{"compound": "Al(CH3)F2 on Ru(0001)", "method": "detailed balance with unit sticking on r2SCAN+rVV10//rev-vdW-DF2", "remark": "the same calculation in rev-vdW-DF2 missed its lab check on binding energies; some starts fell apart, so it may be short-lived", "log10 k_des(200 °C) in s⁻¹": -1.8, "log10 k_des(300 °C) in s⁻¹": 1.5, "log10 k_des(400 °C) in s⁻¹": 3.7}
{"compound": "Cl_ad on Mo(111)", "method": "detailed balance with unit sticking on RPBE//rev-vdW-DF2", "remark": "the same calculation in rev-vdW-DF2 missed its lab check on binding energies", "log10 k_des(200 °C) in s⁻¹": -27.2, "log10 k_des(300 °C) in s⁻¹": -20.1, "log10 k_des(400 °C) in s⁻¹": -15.0}
{"compound": "SiBr3Cl on tetragonal MoSi2(112) with Si termination", "method": "detailed balance with unit sticking on optB88-vdW//rev-vdW-DF2", "remark": "the same calculation in rev-vdW-DF2 missed its lab check on binding energies", "log10 k_des(200 °C) in s⁻¹": 10.8, "log10 k_des(300 °C) in s⁻¹": 11.8, "log10 k_des(400 °C) in s⁻¹": 12.4}
{"compound": "cyclo[CH2CH2CH2CH2CH2] adsorbed on Si-terminated C49-TiSi2(021) (axes a < c < b)", "method": "detailed balance with unit sticking on r2SCAN+rVV10//rev-vdW-DF2", "remark": "the same calculation in rev-vdW-DF2 missed its lab check on binding energies", "log10 k_des(200 °C) in s⁻¹": 12.0, "log10 k_des(300 °C) in s⁻¹": 12.5, "log10 k_des(400 °C) in s⁻¹": 12.9}